At the r²SCAN level, HfCo2Zn [P4/mmm] shows a magnetic moment per atom of 0.00 Bohr magnetons per atom.